Calculated properties

| crystal | case | method | remark | relative enthalpy at 298 K (vs. separated reactants) [kJ/mol] |
|---|---|---|---|---|
| reactant complex (RC) of the silylation GaF₃(g) + SiH₄(g) → Ga(SiH₃)F₂(g) + HF(g) | singlet | PW6B95-D3(BJ)//ωB97X-D3(BJ) | not checked against measurements | -30.5 |
| intermediate of the gas-phase ligand exchange Pt(CH3)2(cod) + AlH3 → PtH(CH3)(cod) + AlH2(CH3) | singlet, with both the old and the new bonds; cod: 1,5-cyclooctadiene | PW6B95-D3(BJ)//ωB97X-D3(BJ) | not checked against measurements | -86.0 |
| the reactant complex of the gas-phase reaction CoCp(CO) + C6H5OH → CoH(OC6H5)Cp(CO) | triplet; second reactant: a molecular model of a phenolic hydroxyl; surface modeled: an oxidised carbon mask, or a resist | r2SCAN-D4//ωB97X-D3(BJ) | not checked against measurements | -26.4 |
| reactant-complex minimum on the gas-phase potential energy surface for Al(CH₃)₃ + Si(NH₂)(OSiH₃)₃ → Al(CH₃)₂(NH₂) + Si(CH₃)(OSiH₃)₃ | singlet; second reactant: a molecular model of an amino group on oxide; surface modeled: silicon oxynitride | r2SCAN-D4//ωB97X-D3(BJ) | not checked against measurements | -90.1 |
| reactant complex of the gas-phase protolysis Ru(dmpd)2 + HCOOH → Ru(HCOO)(dmpd) + Hdmpd | singlet; Hdmpd: 2,4-dimethyl-1,3-pentadiene, dmpd: 2,4-dimethylpentadienyl | ωB97M-V//ωB97X-D3(BJ) | not checked against measurements | -35.0 |
| reactant complex of the gas-phase reaction Ru(C2H5)Cp(CO) + Si(OH)(NH2)3 → RuH(OSi(NH2)3)(C2H5)Cp(CO) | singlet; second reactant: a molecular model of a silanol on nitride; surface modeled: silicon nitride | PBE0-D3(BJ)//ωB97X-D3(BJ) | not checked against measurements | -54.7 |
| the reactant complex of the gas-phase abstraction Ir(EtCp)(chd) + H → Ir(cyclo[C(CHCH3)CHCHCHCH])(chd) + H2 | doublet; chd: 1,3-cyclohexadiene | PBE0-D3(BJ)//ωB97X-D3(BJ) | not checked against measurements | -2.3 |
| reactant complex for gas-phase oxidative addition of Si₂H₆ to RhCl(CO)₂ to give Rh(SiH₃)₂Cl(CO)₂ | singlet | PBE0-D3(BJ)//ωB97X-D3(BJ) | not checked against measurements | -92.2 |
| reactant complex of the gas-phase oxidative addition Ir(acac) + CH3OH → IrH(CH3O)(acac) | singlet; acac: acetylacetonate | PBE0-D3(BJ)//ωB97X-D3(BJ) | not checked against measurements | -113.6 |
| product complex for the gas-phase abstraction reaction MoF₆ + CH₃ → MoF₅ + CH₃F | doublet | ωB97M-V//ωB97X-D3(BJ) | not checked against measurements | -171.9 |
| post-reactive complex for NbF₅ + AlH₃ → NbHF₄ + AlH₂F (ligand exchange, gas phase) | singlet | PW6B95-D3(BJ)//ωB97X-D3(BJ) | not checked against measurements | -149.6 |
| the reactant complex of the gas-phase reaction C6H5NH2 + cyclo[OSiH2OSiH2OSiH2OSiH2] → C6H5NHSiH2OSiH2OSiH2OSiH2OH | singlet; second reactant: a molecular model of a siloxane ring of four Si; surface modeled: silica | PW6B95-D3(BJ)//ωB97X-D3(BJ) | not checked against measurements | -32.9 |
| reactant complex of the gas-phase ligand exchange Rh(cod)Cp + AlCl3 → Rh(cod)Cl + AlCpCl2 | singlet; cod: 1,5-cyclooctadiene | r2SCAN-D4//ωB97X-D3(BJ) | not checked against measurements | -84.5 |
| reactant complex for gas-phase oxidative addition of HI to Ru(CH₂CHCHCH₂)(CO)₂ to give RuH(CH₂CHCHCH₂)I(CO)₂ | singlet | PBE0-D3(BJ)//ωB97X-D3(BJ) | not checked against measurements | -67.1 |
| the product complex of the gas-phase abstraction IrCl3 + H → IrCl2 + HCl | quartet | r2SCAN-D4//ωB97X-D3(BJ) | not checked against measurements; strong spin-orbit coupling is left out | -181.7 |
| intermediate in the gas-phase ligand-exchange reaction TiBr₄ + AlI₃ → TiBr₃I + AlBrI₂ | singlet, with both the old and the new bonds | r2SCAN-D4//ωB97X-D3(BJ) | not checked against measurements | -30.3 |